Calculated properties

Fe4ZnGaN2 [P-6m2] / PET-OMat-S (machine-learned potential) (remark: doubtful: it relaxed to a cell whose proportions differ from the given one's by over 8%; without LO-TO splitting) / ω_max(Γ) 546 cm^-1
SrMoSe4 [I41/amd] / HSE06 / m_e* 0.50 mₑ
bismuth (Bi) [Pnma], 6 GPa / PBEsol / ρ_calc 12.39 g/cm3 / avg. NN distance r_NN 3.192 Å / shortest Bi–neighbor distance in the first coordination shell 3.192 Å / longest Bi–neighbour distance in the first coordination sphere 3.266 Å / volume strain ε_V -15.72 %; vs measured: Bi (native bismuth, R-3m) at ambient pressure: density 9.8 g/cm³
MgCu2F12 [P-4m2] / r2SCAN+D3(BJ) (remark: doubtful) / m_e* 0.75 mₑ
PuOs2 [P63/mmc], [1-100]–[11-20] shear strain: +2.25% / r2SCAN / electronic DOS in a window of about ±0.4 eV centered on the Fermi energy 1.273 states/eV per atom / spin polarization ratio near the Fermi energy 37.59 % / largest single-site spin moment (m_max) 4.563 Bohr magnetons
Hf2GeSiO8 [I-4] / SevenNet-0 (machine-learned potential) / Voigt–Reuss–Hill shear modulus 91.15 GPa / aggregate Young's modulus Y (VRH) 241.1 GPa / C11 398.6 GPa / C12 182.0 GPa / C13 142.5 GPa / C33 325.2 GPa
Ir3Al3Si [R-3m] / optB86b-vdW (remark: doubtful: it includes the strain energy of another functional's geometry) / formation energy from the elements -0.65 eV atom⁻¹
K4NiPdSe4 [C2/m] / HSE06 / average of the 2 shortest interatomic distances from the Se site 2.429 Å